crystal  case  functional  remark  result
O atom adsorbed on the surface of a freestanding 1T-PtS₂ monolayer  -  r2SCAN+rVV10  -  thermodynamically stable charge state with the Fermi level at mid-gap 0.00 e
aqueous cleavage of the Si-O bond of SiH(OH)2-OSiH3 (a cluster model of hydrogen silsesquioxane) by water (helped by H3PO4)  associative attack at 1 molar etchant, with 3 more water molecules included explicitly  LC-ωPBE-D3(BJ)/SMD//B3LYP-D4  this method missed its lab check  overall free-energy barrier ΔG‡ (25 °C, largest climb from the reactants or any earlier minimum) 78.3 kJ/mol; lg(k/s⁻¹) per bond from Eyring theory at 25 °C and c(etchant) = 1 mol/L -0.9
a shorted capacitor of polar (Pca21) Hf0.5Zr0.5O2 (001) between Cu(111) electrodes  8 cation planes thick, ordered alloy, fcc Cu strained to fit the film, abrupt single-domain model, polarization counted from cubic fluorite, at the interface that the polarization points toward  r2SCAN+rVV10  not checked against measurements; the film reconstructed here  surface density of contacts between the film's O and the electrode's Cu 5.0 per nm²; d_min(O_film–Cu_electrode) 2.15 angstrom; avg. contact length, film O to electrode Cu 2.25 angstrom; surface density of contacts between the film's Hf and the electrode's Cu 15.1 per nm²; d_min(Hf_film–Cu_electrode) 2.75 angstrom; avg. contact length, film Hf to electrode Cu 3.14 angstrom
Ge-Ge bond cleavage by H₃PO₄ in the germanium cluster model Ge(GeH₃)(OH)₂-GeH₃ in water  associative attack at 1 molar etchant, with 3 more water molecules included explicitly  PBE0-D3(BJ)/SMD//B3LYP-D4  this method missed its lab check  complexation free energy at 25 °C (reactant complex minus separated reactants) 0.4 kJ/mol; G(TS1) − G(separated reactants) for Ge–O bond formation with H transfer at 25 °C 118.3 kJ/mol; ΔG(INT1, adduct) at 25 °C relative to separated reactants 93.8 kJ/mol; G(TS2) − G(separated reactants) for the Ge–Ge bond-breaking step at 25 °C 133.8 kJ/mol; ΔG(separated reactants → Int2) at 25 °C, with the bond cleaved and a new substituent on the central atom 115.6 kJ/mol; G_rel of the product complex (25 °C, reference: infinitely separated reactants) 4.5 kJ/mol